First-principles data

Q: What does DFT-PBEsol give for hexagonal GdYN2 (space group P-6m2, No. 187) (external pressure of 15 GPa)?
A: The magnetic moment is 1.8 μB/atom.

Q: What does bond-order (force field) give for trigonal ordered CdSe0.5Te0.5 (space group P3m1, No. 156) (remark: without LO-TO splitting)?
A: The highest zone-center phonon is 215 cm-1.